Calculated properties

At the r²SCAN molecular dynamics level, the recoil ejection of F from the surface of hydroxylated monoclinic HfO2(-111), with 2.3 terminal OH and 2.3 bridging OH per nm², then modified (OH replaced by F: 3.1 per nm²) (kick along the outward normal to the F atom, which has 2 F-Hf bonds to the surface and lies 0.81 Å below the highest atom, 1.31 nm² cell at 0 K, one trajectory after a recoil of 7.957 eV) shows a magnetisation integrated within the F's atomic spheres at t = 6.11 fs of 0.00 μB, a magnetisation integrated within the F's atomic spheres at t = 12.77 fs of 0.00 μB, a magnetisation integrated within the F's atomic spheres at t = 18.91 fs of 0.00 μB, a magnetisation integrated within the F's atomic spheres at t = 27.07 fs of 0.00 μB, a magnetisation integrated within the F's atomic spheres at t = 35.97 fs of 0.00 μB and a magnetisation integrated within the F's atomic spheres at t = 44.97 fs of 0.00 μB.